DFT results

[rev-vdW-DF2] reaction Ti(N(CH3)2)* + H* → Ti* + HN(CH3)2* on Si-terminated TiSi(210) (axes b < c < a) (remark: the saddle is only one stage's, and another may be higher; DFT didn't follow the whole path): length of the breaking Ti-N bond in the transition state = 2.38 Å, N···H distance in the TS geometry (bond making) = 1.40 Å, imaginary frequency of the transition state (magnitude, rigid slab) = 1025 cm⁻¹, net QTAIM charge on the adsorbate in the transition state = 0.47 e, ZPVE correction to the forward barrier height = 0.01 eV
[r²SCAN with HSE06 band edges] ordered In₀.₁₂₅Al₀.₈₇₅N (space group Cm, no. 8), Co_In, chemically ordered alloy (remark: a further charge may be stable; this method missed its lab check): most positive stable charge state = 2 e, lowest stable charge state q = -1 e
[DFT-r2SCAN] In-Ga-O in the amorphous phase (In:Ga at. ratio 1:5), Ga atom (neighbours O at 1.89, 1.92, 2.02 and 2.04 Å; nearest metal Ga at 3.08 Å; 1.86 Å from the defect) with the most spin in its sphere at an O vacancy (charge +1; the missing O was bonded to 1 In and 2 Ga; nearest metals Ga at 1.9 Å, In at 2.2 Å, Ga at 2.4 Å, Ga at 3.4 Å and Ga at 3.7 Å) (remark: a learned potential made the glass; this form is never the stable one in HSE06): s-projected atomic spin population (PAW sphere) = 0.103 electrons, p-orbital spin population in the atom's PAW sphere = 0.086 electrons, spin-up minus spin-down d occupation in the atom's PAW sphere = 0.010 electrons
[r²SCAN+rVV10] hydroxylated anatase-phase TiO₂(001), 4.7 terminal OH per nm², after adsorbing 1.6 HF per nm², surface area of 1.28 nm² per cell (remark: a rebuilt layer, which a real surface needn't reach; from a provisional projection): mean ICOHP in the starting surface of the oxygen–titanium back bonds that remain intact, surface O subsequently bonded to 1 added H = -6.00 eV, average O-Ti back-bond ICOHP after surface modification (unbroken bonds, surface O with 1 added H) = -6.55 eV